Simulation summary

Q: What does DFT-PBEsol give for the band of the Si-O stretch of OH bonded to Mo and Si (one mode per cell) at the reacting site before the step O-H* + O-MoCl4* → (O)2MoCl3* + HCl (earlier: MoCl5 binds at O-H and loses Cl as HCl) on amorphous SiO2 with 4.1 OH per nm² (1.5 nm² cell) (remark: not checked against measurements; one small patch, and a learned potential made the glass; less sure, as it couples to atoms that were held)?
A: The IR intensity per cell with the field normal to the surface is 52 km/mol.